Simulation summary

crystal	symmetry	case	theory	shortest interatomic distance to Bi at the core in charge state +1 [Å]	q_Löwdin(Bi) at the dislocation core, defect charge q = +1 [e]	distance of the lowest-energy site from the dislocation core centre, charge state +1 [Å]	ΔV/V (Voronoi) of its most favorable site in the clean core (q = +1) [%]
Si	Fd-3m, no. 227	Bi at an Si lattice site, negative Frank partial (vacancy type),, Burgers vector 1/3⟨111⟩, line along ⟨110⟩, fault plane (111), core structure: 5/7 ring, with every atom fourfold, one defect per 15.4 Å of line	DFT-r2SCAN	2.67	0.26	3.6	9.8